1. Y3Ni4Si4 (Immm): r2SCAN N_4d(E_F) of Y in states/(eV·Y atom) 0.56, N_3d(E_F) of Ni in states/(eV·Ni atom) 0.58, N_3p(E_F) of Si in states/(eV·Si atom) 0.39
2. Sc3Ni6Zn2 (Im-3m): r2SCAN N_3d(E_F) of Sc in states/(eV·Sc atom) 0.58, N_3d(E_F) of Ni in states/(eV·Ni atom) 0.33, N_3d(E_F) of Zn in states/(eV·Zn atom) 0.010
3. Nb3Cu3C (Fd-3m): r2SCAN N_4d(E_F) of Nb in states/(eV·Nb atom) 0.75, N_3d(E_F) of Cu in states/(eV·Cu atom) 0.14, N_2p(E_F) of C in states/(eV·C atom) 0.091
4. CaNi4Zn (F-43m): r2SCAN N_3d(E_F) of Ca in states/(eV·Ca atom) 0.43, N_3d(E_F) of Ni in states/(eV·Ni atom) 1.19, N_3d(E_F) of Zn in states/(eV·Zn atom) 0.004
5. Sc2Pd3In2 (R-3m): r2SCAN N_3d(E_F) of Sc in states/(eV·Sc atom) 0.49, N_4d(E_F) of Pd in states/(eV·Pd atom) 0.15, N_5s(E_F) of In in states/(eV·In atom) 0.052, N_5p(E_F) of In in states/(eV·In atom) 0.20
6. Hf4GeAs (P4/mcc): r2SCAN N_5d(E_F) of Hf in states/(eV·Hf atom) 0.42, N_4s(E_F) of Ge in states/(eV·Ge atom) 0.005, N_4p(E_F) of Ge in states/(eV·Ge atom) 0.072, N_4s(E_F) of As in states/(eV·As atom) 0.007, N_4p(E_F) of As in states/(eV·As atom) 0.083
7. Co2Pt7 (Fmmm): r2SCAN N_3d(E_F) of Co in states/(eV·Co atom) 1.10, N_5d(E_F) of Pt in states/(eV·Pt atom) 0.61
8. Sc3CuSn3 (C2/m): r2SCAN N_3d(E_F) of Sc in states/(eV·Sc atom) 0.95, N_3d(E_F) of Cu in states/(eV·Cu atom) 0.10, N_5s(E_F) of Sn in states/(eV·Sn atom) 0.014, N_5p(E_F) of Sn in states/(eV·Sn atom) 0.23